Q: What does r2SCAN+rVV10 give for one In atom on suspended single-layer 1H-MoSe2 with a vacancy cluster of one Mo plus three nearest-neighbour Se atoms, cut from the top face (at the transition state for passing through)?
A: The energy penalty for distorting the sheet is 1.77 eV.

Task: estimate the r2SCAN+rVV10 result for single V atom on a freestanding h-BN sheet, one layer thick, with a divacancy (at the transition state for passing through).
Answer: energy penalty for distorting the sheet 1.04 eV

Task: estimate the r2SCAN+rVV10 result for single Y atom on S-deficient freestanding monolayer 1T-SnS2, with a closest pair of S atoms removed from the top and bottom surfaces (at the transition state for passing through).
Answer: energy penalty for distorting the sheet 4.50 eV

Task: estimate the r2SCAN+rVV10 result for a single In atom on free-standing 1L 1H-MoS2 with one S vacancy in the upper face at ε = +4% (biaxial tension) (at the transition state for passing through).
Answer: energy penalty for distorting the sheet 4.34 eV

Task: estimate the rev-vdW-DF2 result for single Rh atom on freestanding pristine monolayer TaS2 in the 1H phase (at the transition state for passing through).
Answer: energy penalty for distorting the sheet 3.81 eV

Task: estimate the r2SCAN+rVV10 result for one Zr atom on free-standing monolayer h-BN with a single N vacancy (at the transition state for passing through).
Answer: energy penalty for distorting the sheet 7.74 eV

Task: estimate the r2SCAN+rVV10 result for single Ir atom on freestanding pristine monolayer MoS2 in the 1H phase (at the transition state for passing through).
Answer: energy penalty for distorting the sheet 7.39 eV

Task: estimate the r2SCAN+rVV10 result for a single Ni adatom on suspended single-layer 1H-MoS2 in which one vertical S pair is replaced by O (at the transition state for passing through).
Answer: energy penalty for distorting the sheet 6.11 eV

Task: estimate the r2SCAN+rVV10 result for one W atom on free-standing pristine monolayer 1H-MoS2, at 4% biaxial tension (at the transition state for passing through).
Answer: energy penalty for distorting the sheet 5.73 eV

Task: estimate the r2SCAN+rVV10 result for one Sr atom on free-standing pristine monolayer 1T-PtS2 (at the transition state for passing through).
Answer: energy penalty for distorting the sheet 7.47 eV

Q: What does r2SCAN+rVV10 give for single Hf atom on freestanding pristine monolayer WS2 in the 1H phase (at the transition state for passing through)?
A: The energy penalty for distorting the sheet is 9.83 eV.

Q: What does r2SCAN+rVV10 give for one Ag atom on free-standing monolayer 1T-ZrS2 with two S vacancies, one in each face and as close as they can be (at the transition state for passing through)?
A: The energy penalty for distorting the sheet is 0.47 eV.